Calculated properties

α-cristobalite SiO2(101) surface with 4.9 single silanol groups per nm², surface O atom (bonded to Si, and to In of the adsorbate; 0.3 Å below the adsorbate-free surface's top heavy atom) beside the adsorbed product of the step O-InMe2* + O3 → O-InMe(OOOMe)* (earlier: InMe3 binds at O-H and loses Me as CH4), surface coverage 0.61 nm⁻²; PBEsol ΔSCF on r²SCAN+rVV10 geometries (remark: its lab check passed, but had no case like this; the product may have lower forms); O 1s XPS binding energy referred to the vacuum level of the surface before adsorption and calibrated to a single measured peak 536.33 eV; O 1s core-level shift with respect to the substrate line -1.61 eV